{"compound": "V-Mn-Al compound V3Mn2Al3", "space_group": "Immm", "method": "r²SCAN", "elastic stiffness constant C11 [GPa]": 229, "elastic stiffness constant C12 [GPa]": 12.4, "elastic stiffness constant C13 [GPa]": 88.5, "elastic stiffness constant C22 [GPa]": 247, "elastic stiffness constant C23 [GPa]": 75.4, "elastic stiffness constant C33 [GPa]": 155}
{"compound": "Mg-Zn-Ga compound Mg3ZnGa12", "space_group": "P4/mmm", "method": "r²SCAN", "ρλ along the worst axis [×10⁻¹⁶ Ω m²]": 11.3}
{"compound": "Sr2MnCrN4", "space_group": "Pmmn", "method": "r²SCAN", "valence-band separation E_v1 − E_v2 within the VBM spin channel [eV]": 0.08}
{"compound": "yttrium copper gold germanide Y2CuAuGe2", "space_group": "P3m1", "method": "r²SCAN", "4d-projected electron count per Y site in the occupied bands": 2.1, "centre of gravity of the occupied Y 4d states with respect to the Fermi energy [eV]": -3.28, "3d-projected electron count per Cu site in the occupied bands": 9.7, "centre of gravity of the occupied Cu 3d states with respect to the Fermi energy [eV]": -3.75, "5d-projected electron count per Au site in the occupied bands": 9.5, "centre of gravity of the occupied Au 5d states with respect to the Fermi energy [eV]": -5.90}
{"compound": "K3BiAs6Se12", "space_group": "P-3", "method": "r²SCAN+rVV10 shifted to the HSE06 gap", "ordinary index n_o at 589 nm (E ⊥ c)": 3.49, "refractive index n in the crystallographic c direction at λ = 589 nm": 3.01}
{"compound": "Mn8O13F3", "space_group": "P1", "method": "HSE", "calculated electronic band gap [eV]": 0.06}
{"compound": "cesium rubidium tin fluoride Cs2RbSnF6", "space_group": "R-3m", "method": "r²SCAN", "energy above hull (E_hull) [meV atom⁻¹]": 69, "cohesive energy per atom [eV per atom]": 3.89, "mass density [g/cc]": 4.12, "formation energy with SOC [eV per atom]": -2.825}
{"compound": "Rb3Gd(BO3)2", "space_group": "P-3m1", "method": "r²SCAN", "shear modulus [GPa]": 18.8, "Young's modulus [GPa]": 50.0, "Poisson ratio (ν)": 0.33, "mass density [g/cc]": 4.49, "bulk modulus under hydrostatic loading [GPa]": 41.3, "A^U": 22}
{"compound": "Y2PdIn", "space_group": "P4/mmm", "method": "r²SCAN", "average partial charge on yttrium by Bader partitioning [e]": 1.56, "average partial charge on palladium by Bader partitioning [e]": -1.78, "average partial charge on indium by Bader partitioning [e]": -1.34}
{"compound": "Mg-Mo-Fe compound MgMoFe4", "space_group": "F-43m", "method": "r²SCAN", "density of states at the Fermi level [per eV per atom]": 0.56}
{"compound": "La2Ni3ZnAs4", "space_group": "P-4m2", "method": "r²SCAN", "ρλ along the worst axis [×10⁻¹⁶ Ω m²]": 33.2}
{"compound": "Ba-Pt-Zn compound Ba2PtZn3", "space_group": "Fmmm", "method": "r²SCAN", "5p-projected electron count per Ba site in the occupied bands": 6.0, "centre of gravity of the occupied Ba 5p states with respect to the Fermi energy [eV]": -13.85, "5d-projected electron count per Pt site in the occupied bands": 9.5, "centre of gravity of the occupied Pt 5d states with respect to the Fermi energy [eV]": -2.82, "3d-projected electron count per Zn site in the occupied bands": 10, "centre of gravity of the occupied Zn 3d states with respect to the Fermi energy [eV]": -7.43}
{"compound": "Ca-Mg-Pd-Sn compound Ca2MgPd4Sn3", "space_group": "P-4m2", "method": "r²SCAN", "ħω_p [eV]": 4.88, "v_F,rms [×10⁵ m/s]": 6.29, "ρ·λ [×10⁻¹⁶ Ω m²]": 13.5, "minimum plasma energy ħω_p [eV]": 4.11, "maximum plasma energy ħω_p [eV]": 5.22, "ρ_0λ along the best axis [×10⁻¹⁶ Ω m²]": 11.4}
{"compound": "K4Nb2Si8O23", "space_group": "P-1", "method": "r²SCAN", "ΔH_f [eV per atom]": -2.91}
{"compound": "indium telluride In7Te10", "space_group": "R32", "method": "HSE", "calculated electronic band gap [eV]": 1.72}
{"compound": "Ca-Ag-Au compound Ca4Ag3Au2", "space_group": "P-3m1", "method": "r²SCAN", "reflectivity at 450 nm [%]": 64, "reflectivity at 550 nm [%]": 60, "reflectivity at 633 nm [%]": 68, "reflectivity at 650 nm [%]": 69}
{"compound": "platinum gold boride Pt6AuB3", "space_group": "P1", "method": "r²SCAN", "spectral extent of optical hyperbolicity [eV]": 0.00, "average interband ε₂ between 800 and 2500 nm": 47}
{"compound": "FrRb2PtO2", "space_group": "Pnnm", "method": "r²SCAN+rVV10", "electron DOS mass m_de [m_e]": 8.6, "300 K effective density of conduction-band states N_C [cm⁻³]": 6.3e+20, "energy distance to the next-lowest conduction band with the same spin orientation [eV]": 0.00, "effective hole mass [m_e]": 9.7, "hole DOS effective mass [m_e]": 11, "N_V (300 K) [cm⁻³]": 8.7e+20}
{"compound": "Mg5SnCl12", "space_group": "C2/m", "method": "r²SCAN+rVV10", "ΔH_f [eV per atom]": -2.03}
{"compound": "Rh2Ga3", "space_group": "I4/mmm", "method": "r²SCAN", "density of states at the Fermi level [per eV per atom]": 0.59}
{"compound": "Sr-In-Ga compound Sr8InGa2", "space_group": "Imm2", "method": "r²SCAN", "ρλ along the worst axis [×10⁻¹⁶ Ω m²]": 130, "degree of transport spin polarisation [%]": 98}
{"compound": "Sr2GaTaO6", "space_group": "C2/m", "method": "r²SCAN shifted to the HSE06 gap", "direct-transition absorption onset at α = 1 × 10⁴ cm⁻¹ [eV]": 5.89, "calculated absorption edge offset above E_g [eV]": 0.20, "direct-transition absorption onset at α = 10 × 10⁴ cm⁻¹ [eV]": 6.26, "α_dir(589 nm) [per μm]": 0.00, "ideal PCE at 0.5 μm absorber thickness (direct transitions only) [%]": 0.0}
{"compound": "La-Pd-Zn compound LaPdZn", "space_group": "Pnma", "method": "r²SCAN", "calculated electronic band gap [eV]": 0.00}
{"compound": "alumina trihydrate", "space_group": "P212121", "method": "r²SCAN shifted to the HSE06 gap", "RI (long-wavelength limit)": 1.61, "ε_inf": 2.59, "n at 589 nm": 1.62, "long-wavelength birefringence": 0.021, "birefringence Δn at 589 nm": 0.022, "Abbe no.": 97, "expt.": "Al(OH)3 (bayerite, P21/c): refractive index 1.583 (at 589 nm, average index); Al(OH)3 (gibbsite, P21/c): size of the birefringence 0.02 (at 589 nm)"}
{"compound": "BaSiS3", "space_group": "C2/c", "method": "r²SCAN+rVV10", "slope of E_g versus pressure [meV/GPa]": -1.7, "calculated volumetric deformation potential of the energy gap [eV]": 0.06, "calculated direct band gap deformation potential ∂E_g,dir/∂ln V [eV]": -0.45, "bulk modulus under hydrostatic loading [GPa]": 33.1}
{"compound": "C4H8N10O2", "space_group": "P-1", "method": "r²SCAN+rVV10", "elastic stiffness constant C24 [GPa]": -7.4, "elastic stiffness constant C25 [GPa]": -8.3, "elastic stiffness constant C26 [GPa]": 16.1, "elastic stiffness constant C34 [GPa]": -13.7, "elastic stiffness constant C35 [GPa]": -32.3, "elastic stiffness constant C36 [GPa]": 17.7}
{"compound": "Co-Ni-Pt compound Co2Ni2Pt", "space_group": "C2/m", "method": "r²SCAN", "average interband ε₂ between 800 and 2500 nm": 48}
{"compound": "Fe-Pd-Pt compound Fe5Pd6Pt", "space_group": "Immm", "method": "r²SCAN", "local magnetic moment on Pt [μB]": 0.37}
{"compound": "cesium tin molybdenum fluoride CsSn2MoF8", "space_group": "P-1", "method": "r²SCAN+U", "effective hole mass at 22 degrees from the direction perpendicular to the a–c plane [m_e]": 1.8, "hole effective mass at 7° from the c axis [m_e]": 3.0, "effective mass of holes in a direction inclined at 19° to [110] [m_e]": 9.4}
{"compound": "ZnTi4N2S", "space_group": "P-6m2", "method": "r²SCAN", "ε_2^inter(3 eV)": 11, "ε_2^inter(5 eV)": 8.9}
{"compound": "strontium iron gold oxide Sr2FeAuO6", "space_group": "C2/m", "method": "r²SCAN+U", "energy above hull (E_hull) [meV atom⁻¹]": 73, "mass density [g/cc]": 7.06, "formation energy with SOC [eV per atom]": -1.861}
{"compound": "scandium titanium oxide Sc2TiO5", "space_group": "Cmc21", "method": "r²SCAN shifted to the HSE06 gap", "RI at 589 nm (along a)": 2.04, "refractive index at 589 nm for light polarized along b": 2.09, "refractive index n in the crystallographic c direction at λ = 589 nm": 2.05}